CaLaInGa [F-43m]
functional: GGA-PBEsol
heat of formation: -0.50 eV/atom

CrIr2Rh [I4/mmm, No. 139]
functional: r2SCAN meta-GGA
remark: doubtful: it includes the strain energy of another functional's geometry
heat of formation: -0.12 eV/atom

VPd3Cu2 [P4/mmm]
functional: rMS-RPBEl
remark: doubtful: it includes the strain energy of another functional's geometry
heat of formation: -0.19 eV/atom

SnGeSe3 [P21/c]
functional: HSE06 hybrid DFT
remark: doubtful: it includes the strain energy of another functional's geometry
heat of formation: -0.36 eV/atom

HfMoSi [P-62m, No. 189]
functional: r2SCAN meta-GGA
heat of formation: -0.66 eV/atom

NaH3Si2O6 [Fdd2]
functional: GGA-PBEsol
heat of formation: -2.11 eV/atom

Al3GaP2As2 [P-1]
functional: HSE06 hybrid DFT
heat of formation: -0.36 eV/atom

Sc2CrC2 [C2/m]
functional: r2SCAN meta-GGA
heat of formation: -0.49 eV/atom

NbWMo3 [I4mm, No. 107]
functional: HSE06 hybrid DFT
remark: doubtful: it includes the strain energy of another functional's geometry
heat of formation: -0.07 eV/atom

PtPdTe2Se2 [Pc, No. 7]
functional: optPBE-vdW
remark: doubtful: it includes the strain energy of another functional's geometry
heat of formation: -0.22 eV/atom

ZrW2MoN2 [P4mm, No. 99]
functional: PET-OMat-S (machine-learned potential)
heat of formation: -0.15 eV/atom

Cs2ZnSnTe3Se [Cm]
functional: GGA-PBEsol
heat of formation: -0.67 eV/atom